Computed values

According to r²SCAN, LaPdPtIn (R3m) has a hyperbolic spectral bandwidth Δ(ħω) of 0.00 eV and an average interband contribution to Im(ε) in the 800–2500 nm range of 31.
At the r²SCAN level, K2Cu2MgSe4 (C2/m) shows a hyperbolic spectral bandwidth Δ(ħω) of 0.49 eV and an average interband contribution to Im(ε) in the 800–2500 nm range of 4.1.
According to r²SCAN, Ag2TeS (C2) has a hyperbolic spectral bandwidth Δ(ħω) of 0.42 eV and an average interband contribution to Im(ε) in the 800–2500 nm range of 17.
At the r²SCAN level, MgAu2Zn2Ga2 (C2/m) shows a hyperbolic spectral bandwidth Δ(ħω) of 0.00 eV and an average interband contribution to Im(ε) in the 800–2500 nm range of 23.
According to r²SCAN, Na2Ba3Pd (Cmmm) has a hyperbolic spectral bandwidth Δ(ħω) of 0.00 eV and an average interband contribution to Im(ε) in the 800–2500 nm range of 23.
At the r²SCAN level, Sc2Ni2Cu (C2/c) shows a hyperbolic spectral bandwidth Δ(ħω) of 0.00 eV and an average interband contribution to Im(ε) in the 800–2500 nm range of 41.
According to r²SCAN, CrCo2Rh (I-4m2) has a hyperbolic spectral bandwidth Δ(ħω) of 0.00 eV and an average interband contribution to Im(ε) in the 800–2500 nm range of 46.
At the r²SCAN level, Ni5Ga (Cmmm) shows a hyperbolic spectral bandwidth Δ(ħω) of 0.00 eV and an average interband contribution to Im(ε) in the 800–2500 nm range of 53.
According to r²SCAN, WNi2Ru (P4/mmm) has a hyperbolic spectral bandwidth Δ(ħω) of 0.00 eV and an average interband contribution to Im(ε) in the 800–2500 nm range of 61.
According to r²SCAN, Nb14PdPt (Cmmm) has a hyperbolic spectral bandwidth Δ(ħω) of 0.00 eV and an average interband contribution to Im(ε) in the 800–2500 nm range of 71.
At the r²SCAN level, La2NiAg3 (Pmm2) shows a hyperbolic spectral bandwidth Δ(ħω) of 0.00 eV and an average interband contribution to Im(ε) in the 800–2500 nm range of 38.
According to r²SCAN, RuRh2 (I4/mmm) has a hyperbolic spectral bandwidth Δ(ħω) of 0.00 eV and an average interband contribution to Im(ε) in the 800–2500 nm range of 107.
At the r²SCAN level, LaY2MgCo (P4/mmm) shows a hyperbolic spectral bandwidth Δ(ħω) of 0.00 eV and an average interband contribution to Im(ε) in the 800–2500 nm range of 39.
According to r²SCAN, La4Ni3Pt (Pmm2) has a hyperbolic spectral bandwidth Δ(ħω) of 0.00 eV and an average interband contribution to Im(ε) in the 800–2500 nm range of 25.
According to r²SCAN, Y3Zn11 (Immm) has a hyperbolic spectral bandwidth Δ(ħω) of 0.00 eV and an average interband contribution to Im(ε) in the 800–2500 nm range of 40.
According to r²SCAN, SrPd2Ge (Pmmn) has a hyperbolic spectral bandwidth Δ(ħω) of 0.96 eV and an average interband contribution to Im(ε) in the 800–2500 nm range of 21.
At the r²SCAN level, BaAu2In2 (C2/m) shows a hyperbolic spectral bandwidth Δ(ħω) of 0.00 eV and an average interband contribution to Im(ε) in the 800–2500 nm range of 34.
At the r²SCAN level, Mg6IrZn12 (R-3) shows a hyperbolic spectral bandwidth Δ(ħω) of 0.00 eV and an average interband contribution to Im(ε) in the 800–2500 nm range of 66.
According to r²SCAN, Tm2Ni12P7 (P-6) has a hyperbolic spectral bandwidth Δ(ħω) of 0.00 eV and an average interband contribution to Im(ε) in the 800–2500 nm range of 41.
According to r²SCAN, NaHg6In (Cmmm) has a hyperbolic spectral bandwidth Δ(ħω) of 0.00 eV and an average interband contribution to Im(ε) in the 800–2500 nm range of 37.
At the r²SCAN level, Sr2Mg3Cd (R-3m) shows a hyperbolic spectral bandwidth Δ(ħω) of 0.00 eV and an average interband contribution to Im(ε) in the 800–2500 nm range of 35.
According to r²SCAN, La2Pd3AuGe4 (P-4m2) has a hyperbolic spectral bandwidth Δ(ħω) of 0.00 eV and an average interband contribution to Im(ε) in the 800–2500 nm range of 27.
According to r²SCAN, Sr2Ag2Al (C2/m) has a hyperbolic spectral bandwidth Δ(ħω) of 0.00 eV and an average interband contribution to Im(ε) in the 800–2500 nm range of 38.
According to r²SCAN, NiPdGe (P-62m) has a hyperbolic spectral bandwidth Δ(ħω) of 0.00 eV and an average interband contribution to Im(ε) in the 800–2500 nm range of 31.
According to r²SCAN, YCoRhSi2 (I-4m2) has a hyperbolic spectral bandwidth Δ(ħω) of 0.00 eV and an average interband contribution to Im(ε) in the 800–2500 nm range of 33.
According to r²SCAN, CaMgAg4Al2 (R-3m) has a hyperbolic spectral bandwidth Δ(ħω) of 0.00 eV and an average interband contribution to Im(ε) in the 800–2500 nm range of 28.
According to r²SCAN, Au7In2Ge2 (C2/m) has a hyperbolic spectral bandwidth Δ(ħω) of 0.00 eV and an average interband contribution to Im(ε) in the 800–2500 nm range of 64.
According to r²SCAN, HoPdGa2 (Cmcm) has a hyperbolic spectral bandwidth Δ(ħω) of 0.00 eV and an average interband contribution to Im(ε) in the 800–2500 nm range of 28.
At the r²SCAN level, Y2NiGa2 (C2/m) shows a hyperbolic spectral bandwidth Δ(ħω) of 0.00 eV and an average interband contribution to Im(ε) in the 800–2500 nm range of 34.
According to r²SCAN, Ca8Rh3Pt2 (Cmmm) has a hyperbolic spectral bandwidth Δ(ħω) of 0.00 eV and an average interband contribution to Im(ε) in the 800–2500 nm range of 29.
At the r²SCAN+rVV10 level, Ba2PdAuSb2 (P-6m2) shows a hyperbolic spectral bandwidth Δ(ħω) of 0.26 eV and an average interband contribution to Im(ε) in the 800–2500 nm range of 11.
According to r²SCAN, ZnInGa6 (P4/mmm) has a hyperbolic spectral bandwidth Δ(ħω) of 0.00 eV and an average interband contribution to Im(ε) in the 800–2500 nm range of 93.